First-principles data

[r2SCANh] strontium mercury tin oxide (Sr15HgSn8O32) (No. 6): magnetic moment = 0.00 μ_B/atom
[DFT-r2SCAN] chalcopyrite ZnSiSb2: magnetic moment = 0.00 μ_B/atom
[the study of doping limits (r2SCAN, against HSE06's band edges)] potassium copper iridium sulfide (KCuIr2S4) (No. 164): p-type doping limit relative to the valence band maximum = 0.20 eV, n-type doping limit below the conduction band minimum = 1.68 eV
[DFT-r2SCAN] potassium scandium sulfide (K2Sc6S9) (No. 162): K0 = 52 GPa